| crystal | method | remark | adsorption energy from the free atom (negative if bound) [eV] |
|---|---|---|---|
| single Mo adatom on Cu(100) with Pt in a quarter of its top layer | DFT (PBEsol) | the same calculation in r2SCAN+rVV10 missed its lab check on metal adatoms; functionals disagree on its spin; the added element's arrangement is assumed | -3.618 |
| isolated B adatom on Ru(0001) | RPBE | not checked against measurements | -6.002 |
| single Cu adatom on a 1-ML pseudomorphic Ru overlayer on Mo(110) | DFT (PBEsol) | the same calculation in r2SCAN+rVV10 missed its lab check on metal adatoms; the added element's arrangement is assumed | -3.644 |
| single Ru adatom on fcc Co(100) | r²SCAN+rVV10 | this method missed its lab check on metal adatoms | -4.990 |
| single Mo adatom on W(110) with Zr in a quarter of its top layer | DFT (PBEsol) | the same calculation in r2SCAN+rVV10 missed its lab check on metal adatoms; the added element's arrangement is assumed | -6.219 |
| one copper adatom on a 1×1 commensurate ruthenium overlayer two atomic layers thick on Rh(111) | DFT (PBEsol) | the same calculation in r2SCAN+rVV10 missed its lab check on metal adatoms; the added element's arrangement is assumed | -3.480 |
| a single Ni adatom on bare TiN(100) | rev-vdW-DF2 | the same calculation in r2SCAN+rVV10 missed its lab check on metal adatoms; the program warned about an electronic state | -2.980 |
| a single Ag adatom on bare α-Al2O3(0001) | r²SCAN+rVV10 | this method missed its lab check on metal adatoms | -0.888 |
| a single Cu adatom on Ta(110) under 1.5% of biaxial compression | RPBE | the same calculation in r2SCAN+rVV10 missed its lab check on metal adatoms | -3.285 |
| single Hf atom adsorbed on Hf(0001) | DFT (PBEsol) | the same calculation in r2SCAN+rVV10 missed its lab check on metal adatoms | -5.564 |
| isolated Zn adatom on H-passivated Si(111) with one H per top-layer Si atom | HSE06+D3(BJ)//r²SCAN+rVV10 | the same calculation in r2SCAN+rVV10 missed its lab check on metal adatoms | -0.253 |
| single Ni adatom on monolayer MoS2 under 1.5% of biaxial tension | DFT (PBEsol) | the same calculation in r2SCAN+rVV10 missed its lab check on metal adatoms | -4.099 |
| isolated Cu adatom on Ir(110) | r²SCAN+rVV10 | this method missed its lab check on metal adatoms; the program warned about an electronic state; the slab's magnetism may be an artefact | -4.433 |
| single Rh adatom on clean GaAs(110) | rev-vdW-DF2 | the same calculation in r2SCAN+rVV10 missed its lab check on metal adatoms; it lies within the top layers, so is no ordinary adatom | -4.826 |